Crystal & Theory & ΔEv (SrZrO3 relative to PbZrO3) [eV] & ΔEc (SrZrO3 relative to PbZrO3) [eV] \\
\hline
orthorhombic SrZrO3(010)/PbZrO3(001) heterojunction & r2SCAN+rVV10 with HSE06 band edges & -0.917 & 0.852 \\